Calculated properties

ordered In0.25Ga0.75Se in P21/m, #11 | PBE+D3(BJ) | harmonic mean of the directional hole effective masses 0.191 m_0 | Hill shear modulus 17.28 GPa | Hill Young's modulus EH 43.37 GPa | isotropic Poisson ratio (VRH) 0.255
LuInAl2O6 in R3, #146 | DFT-r2SCAN | harmonic mean of the directional hole effective masses 2.187 m_0 | energy relative to the composition-weighted average of LuAlO3 and InAlO3 in their R3c forms 14.07 meV per atom
In3Al3SbP2As3 in P31m, #157 | r2SCAN+D3(BJ) | harmonic mean of the directional hole effective masses 0.228 m_0 | Hill shear modulus 35.13 GPa | Hill Young's modulus EH 90.05 GPa | highest Γ-point phonon frequency of the simulation cell 401.2 cm⁻¹ | energy relative to the composition-weighted average of InAlPAs and InAlSbAs in their P3m1 forms -8.801 meV per atom | isotropic Poisson ratio (VRH) 0.282
ordered Ga1.5Al0.5O3 in Cm, #8 | DFT-PBEsol (remark: doubtful) | harmonic mean of the directional hole effective masses 3.389 m_0
ordered Hg0.25Zn0.75Te0.25Se0.75 in Cm, #8 | DFT-PBEsol | harmonic mean of the directional hole effective masses 0.151 m_0 | energy relative to the composition-weighted average of HgZn3Se4 and HgZn3Te4 in their Cm forms 14.54 meV per atom
Ca6N2AsP in Pmn21, #31 | DFT-PBE | harmonic mean of the directional hole effective masses 0.345 m_0
In2AlGaO6 in Cm | DFT-PBEsol (remark: doubtful) | harmonic mean of the directional hole effective masses 4.481 m_0
cubic aluminum fluoride | DFT-PBEsol (remark: doubtful) | harmonic mean of the directional hole effective masses 2.220 m_0
ordered Zn3Mo0.5W0.5N4 in Pm, #6 | PBEsol+U | harmonic mean of the directional hole effective masses 1.435 m_0
Si2GeO6 in C2, #5 | RPBE (remark: doubtful) | harmonic mean of the directional hole effective masses 3.443 m_0
ordered CdI1.5Cl0.5 in R-3m, #166, atomically thin sheet, 1-layer slab | r2SCAN+D3(BJ) (remark: doubtful) | harmonic mean of the directional hole effective masses 0.608 m_0
ordered YSc1.5Al0.5N3 in C2/m, #12 | DFT-PBE (remark: doubtful: the gap is so narrow that the bands may be inverted) | harmonic mean of the directional hole effective masses 0.395 m_0